With PBE, we obtain for Al substituting for Si (next to 3 Nb, 9 Si and 2 Ta) in Ta2NbSi6 (C222) (16.7% Al) a density of states within about 0.4 eV of the Fermi level of 0.261 states/eV per atom.

Calculations on Al-site Ga (11-fold site) in trigonal Al₃Pt₂ (P3̄m1, #164) (1-in-18 replacement) with r2SCAN yield a density of states within about 0.4 eV of the Fermi level of 0.176 states/eV per atom.

Calculations on Ni-site Co in tetragonal NiPdGe (P4/nmm, #129) (25% Co doping) with optB88-vdW yield a density of states within about 0.4 eV of the Fermi level of 0.277 states/eV per atom.

Calculations on a neutral S vacancy (site 4 of 4) in monoclinic MoW₃S₄Te₄ (Pm, #6) (24-site supercell) with PBE+D3(BJ) (remark: doubtful) yield a density of states within about 0.4 eV of the Fermi level of 0.355 states/eV per atom.

Calculations on Mo substituting for Ti in Ti2HfCN2 (P-3m1) (1 in 8) with WC yield a density of states within about 0.4 eV of the Fermi level of 0.299 states/eV per atom.

With optB88-vdW, we obtain for a neutral Zr vacancy in ZrN (P63/mmc) (36-atom cell) a density of states within about 0.4 eV of the Fermi level of 0.287 states/eV per atom.

Calculations on hcp Ru (P63/mmc) with PW91 yield a density of states within about 0.4 eV of the Fermi level of 0.825 states/eV per atom.

With LDA, we obtain for Ta substituting for W (site 3 of 4) in W4S3Te5 (Pm) (12.5% Ta) a density of states within about 0.4 eV of the Fermi level of 0.348 states/eV per atom.

With r2SCAN, we obtain for orthorhombic CuAuSb (Pmm2, #25) a density of states within about 0.4 eV of the Fermi level of 0.313 states/eV per atom.

With rSCAN, we obtain for Ti-site Zr (next to 6 N) in orthorhombic Ti₂CN (Pmmm, #47) (16.7% Zr doping) a density of states within about 0.4 eV of the Fermi level of 0.289 states/eV per atom.

With r2SCAN, we obtain for orthorhombic Ru₂TiGeO₈ (Immm, #71) a density of states within about 0.4 eV of the Fermi level of 0.233 states/eV per atom, a spin polarisation near the Fermi level of -68.08 % and a largest spin moment on one atom of 1.460 μB.

With WC, we obtain for a neutral S-on-Ta antisite in trigonal TaMoS₂Se₂ (P3m1, #156) (24-site supercell) a density of states within about 0.4 eV of the Fermi level of 0.156 states/eV per atom.